Simulation summary

At the HSE06 level, monoclinic Li₂Au₂SeS in C2/m (+1% biaxial strain in (010), no Poisson relaxation) shows a mean nearest-neighbour (NN) spacing of 2.406 Å and a shortest Li–neighbor distance in the first coordination shell of 2.447 Å.
According to GGA-PBEsol, NbFe2 in Fd-3m has a density of states within about 0.2 eV of the Fermi energy of 1.371 states/eV per atom, an electron spin polarization in an energy window around E_F of -3.09 % and a maximum local spin moment of 0.990 μ_B.
At the HSE06 level, orthorhombic MgVO₃ in Cmcm (ε_biax = -2% in the (010) plane) shows a magnetic moment of 0.20 μB/atom.
According to PET-OMAD-S (machine-learned potential), C2H4As4 in Cc (remark: doubtful: it includes the strain energy of another functional's geometry) has a ΔE_f of 0.10 eV per atom.
At the HSE06 level, tetragonal YMnC in P4₂/mmc (remark: not the ground state) shows a magnetic moment of 1.21 μB/atom.
At the PBE+U level, EuRuC2 in Cmcm shows a ΔE_f of 0.05 eV per atom.
According to r²SCAN, tetragonal CdSnZn₂Te₄ in I-4 has a ΔE_f of -0.37 eV per atom.
At the GGA-PBEsol level, rhombohedral SnSi₆C₂Ge₅ in R3m (6 GPa) shows a volume of 17.7 A^3/atom.
According to HSE06, La2Sn2O7 in Fd-3m (+3% uniaxial strain along [110], other dimensions held) has a mean nearest-neighbour (NN) spacing of 2.155 Å, a shortest Sn–neighbor distance in the first coordination shell of 2.077 Å and a maximum first-shell bond length around tin of 2.129 Å.
At the PBEsol+SOC level, BaOsF6 in R-3m shows a magnetic moment of 0.18 μB/atom.
At the vdW-DF2 level, trigonal Hf₅TaVC₃ in P3m1 shows a magnetic moment of 0.09 μB/atom.
According to LDA, HfTiNi in Pnma has a volume of 15.5 A^3/atom.
At the HSE06 level, rhombohedral Co₂RuAl₄ in R3m (remark: doubtful: the average over energy may be far from the value at the Fermi level itself, and can even change the other way) shows a density of states within about 0.2 eV of the Fermi energy of 0.260 states/eV per atom.
At the r²SCAN level, rhombohedral ScTi₂CrO₆ in R3 (remark: doubtful) shows a ΔE_f of -3.13 eV per atom.
At the PET-OMAD-S (machine-learned potential) level, Zr4N5 in I4/m (+1.6% biaxial strain in the (001) plane) shows a volume of 13.0 A^3/atom.
At the PET-MAD-S 1.6 (machine-learned potential) level, Rb3NaAu2Bi2 in Pm (remark: without LO-TO splitting) shows an ω_max(Γ) of 149 cm^-1.
According to MACE-MPA-0 (machine-learned potential), tetragonal Co₂NiGa₃ in P4/mmm (ε_biax = -0.5% in the (001) plane) (remark: doubtful: it relaxed to a cell whose proportions differ from the given one's by over 8%) has a volume of 12.1 A^3/atom.
At the LDA level, Cr5Al2CN2 in R-3m (spins alternating (11-20) planes) shows a density of states within about 0.4 eV of the Fermi energy of 0.927 states/eV per atom and a maximum local spin moment of 1.839 μ_B.
According to PET-OMAD-S (machine-learned potential), rhombohedral TiZr₃S₆Se₂ in R-3m has a ΔE_f of -1.45 eV per atom.
At the r²SCAN level, HfZr2PdNi3Sb4 in Pm shows a crystallographic density D_x of 8.825 g/cm3, a mean nearest-neighbour (NN) spacing of 2.594 Å, a cell parameter a of 6.796 Å, a b of 4.196 Å, a unit cell dimension c of 7.468 Å and an angle β between the conventional lattice vectors a and c of 92.61 deg.
According to GGA-PBEsol, rhombohedral NaSmSe₂ in R-3m has a volume of 26.1 A^3/atom.
At the PBEsol+DMFT level, monoclinic Rb₃NbSe₃Te in Cm (Cm ordered phase, 53% dissimilar pairs) shows a largest screened d-shell local moment in the paramagnetic phase of 0.000 μ_B and a highest instantaneous on-site magnetic moment of the d electrons of 1.672 μ_B.
At the r²SCAN level, Sr2SnO4 in P21/c (+0.8% uniaxial strain along [010]) shows a total energy per atom referenced to zero strain of 0.370 meV/atom and a stress along the uniaxial loading direction (positive for tension) of 1.029 GPa.
According to HSE06, tetragonal RhNi₃Cu₄ in I4/mmm (15 GPa) has a magnetic moment of 0.26 μB/atom.
At the GGA-PBEsol level, B2 IrAl in Pm-3m (remark: without LO-TO splitting) shows an ω_max(Γ) of 292 cm^-1.
At the GGA-PBEsol level, Cd2ZnS2Se in P3m1 (at 6 GPa) shows a volume of 21.9 A^3/atom.
According to GGA-PBEsol, tetragonal Ba₂Ni₄In₃Ga in P-4m2 has a crystallographic density D_x of 7.314 g/cm3, a mean nearest-neighbour (NN) spacing of 2.724 Å, a cell parameter a of 4.558 Å, a unit cell dimension c of 10.09 Å and an average distance from the Ni site to its first coordination shell of 2.582 Å.
At the LDA level, InAlSe2 in I-42d shows a volume of 25.3 A^3/atom.
At the r²SCAN+rVV10 level, trigonal Ba₃Ta₂CrO₉ in P-3m1 (uniaxial [0001] strain of +2%, laterally clamped) shows a theoretical energy band gap of 0.00 eV.
At the HSE06 level, Ir4MgZnAl2 in I4/mmm shows a density of states within about 0.2 eV of the Fermi energy of 0.195 states/eV per atom.
According to HSE06, tetragonal Al₅SiS₄ in I4/m (4 GPa) has a density of states within about 0.2 eV of the Fermi energy of 0.217 states/eV per atom.
According to r²SCAN, Ca3Ga4Si2 in C2/m (-1% uniaxial strain along [100]) has a volume of 21.8 A^3/atom.